Computed values

Within TPSS, PtB2SiO6 (R-3) is found to have a density of states within about 0.2 eV of the Fermi energy of 0.963 states/eV per atom.